DFT results

Q: What does DFT-HSE06 give for a neutral missing N atom (v(N)) (site 7 of 8) in Sc₄InGa₃N₈ (space group No. 156) (48 atoms/cell)?
A: The calculated gap between filled and empty levels is 0.000 eV.

Task: estimate the DD-r²SCANH result for Br substituting for S (next to 2 Ba, 3 K and 1 Th) in K2BaThS4 (space group P2/m) (1 in 16).
Answer: calculated gap between filled and empty levels 0.000 eV

Q: What does HSEsol+SOC give for Nb₄AsP₃ (space group No. 7) (remark: doubtful)?
A: The calculated gap between filled and empty levels is 0.284 eV.

Q: What does DFT-PBEsol give for a Li atom occupying a Pb lattice site (Li(Pb)) (site 3 of 4) in Pb₈S₆SeTe (space group No. 10) (site fraction 1/16)?
A: The calculated gap between filled and empty levels is 0.000 eV.

Q: What does DD-PBE0 give for a neutral Cs vacancy in CsKNa2Te2 (space group P4mm) (24-atom cell)?
A: The calculated gap between filled and empty levels is 0.000 eV.

Task: estimate the DFT-HSE06 result for Si₇Ge₃Sn₄ (space group No. 1).
Answer: calculated gap between filled and empty levels 0.000 eV

Q: What does DFT-HSE06 give for a Nb atom occupying a Sb lattice site (Nb(Sb)) in SnSb₂Te₄ (space group No. 166) (site fraction 1/8)?
A: The calculated gap between filled and empty levels is 0.000 eV, the net spin moment of the cell is 2 μB and the largest spin moment on one atom is 1.572 μB.

Q: What does AK13 give for Sr₃GeN₃ (space group No. 148)?
A: The calculated gap between filled and empty levels is 2.223 eV.

Q: What does mBEEF give for a neutral missing Ga atom (v(Ga)) (site 4 of 4) in Ga₃As₂Sb (space group No. 146) (24 atoms/cell) (remark: doubtful: the moment doesn't fit the electron count, so bands are partly filled on this k-mesh)?
A: The calculated gap between filled and empty levels is 0.000 eV.

Task: estimate the DFT-HSE06 result for a neutral P-on-N antisite (site 1 of 3) in In6N3PAs2 (space group Cm) (36-atom cell).
Answer: calculated gap between filled and empty levels 0.031 eV

Q: What does DFT-PBEsol give for CdZn₄Se₂Te₃ (space group No. 8)?
A: The calculated gap between filled and empty levels is 0.185 eV and the calculated widest gap near the Fermi level is 0.254 eV.

Task: estimate the DFT-HSE06 result for Cs₃Y₃Zn₃BiSe₈ (space group No. 63) (distant dopant pair).
Answer: calculated gap between filled and empty levels 0.000 eV

Q: What does GW (G₀W₀@r²SCAN) give for the neutral C self-interstitial (Cᵢ) in SnSi₇C₈ (space group No. 5) (48 atoms/cell)?
A: The calculated gap between filled and empty levels is 0.809 eV.

Q: What does HISS give for an In atom occupying a Mn lattice site (In(Mn)) in CsLaMnCl₆ (space group No. 149) (site fraction 1/6)?
A: The calculated gap between filled and empty levels is 1.434 eV, the net spin moment of the cell is 26 μB and the largest spin moment on one atom is 4.663 μB.

Task: estimate the DFT-HSE06 result for neutral C at an interstitial site (Cᵢ) in Ti₄SnTe₈ (space group No. 166) (26 atoms/cell).
Answer: calculated gap between filled and empty levels 0.000 eV

Q: What does r²SCAN+SOC give for a neutral missing Ta atom (v(Ta)) in TaNb₅As₂P₄ (space group No. 1) (48 atoms/cell)?
A: The calculated gap between filled and empty levels is 0.000 eV.

Q: What does optB86b-vdW give for a Bi atom occupying a Pb lattice site (Bi(Pb)) (site 2 of 2) in Pb₃SnSe₄ (space group No. 65) (16.7% Bi doping)?
A: The calculated gap between filled and empty levels is 0.000 eV.

Q: What does DFT-HSE06 give for InSbTe2 (space group R3m)?
A: The calculated gap between filled and empty levels is 0.151 eV.

Q: What does SCAN+rVV10 give for Ca₃Ag₈ (space group No. 229)?
A: The calculated gap between filled and empty levels is 0.000 eV.

Task: estimate the OFR2 result for In8P3AsSb4 (space group Pm).
Answer: calculated gap between filled and empty levels 0.000 eV

Q: What does PBE0 give for KNaEuNbO₅ (space group No. 129)?
A: The calculated gap between filled and empty levels is 4.384 eV and the largest spin moment on one atom is 6.003 μB.

Q: What does DFT-PBEsol give for a Ru atom occupying an In lattice site (Ru(In)) in chalcopyrite CuInSe₂ (space group No. 122) (site fraction 1/8)?
A: The calculated gap between filled and empty levels is 0.000 eV.

Task: estimate the r²SCAN-L result for a Pb atom occupying a Bi lattice site (Pb(Bi)) in La₂BiSbTe₂ (space group No. 115) (site fraction 1/4).
Answer: calculated gap between filled and empty levels 0.000 eV

Q: What does DFT-HSE06 give for a Mo atom occupying a Ta lattice site (Mo(Ta)) in Y₃TaO₇ (space group No. 63) (site fraction 1/4)?
A: The calculated gap between filled and empty levels is 2.093 eV, the net spin moment of the cell is 1 μB and the largest spin moment on one atom is 0.822 μB.